crystal	space group	theory	result
Ti6In2N	P4/mmm	r2SCAN	net magnetization 0.53 μ_B/atom
Sr2Au6In	P-3m1	r2SCAN	density of states at the Fermi level 0.32 per eV per atom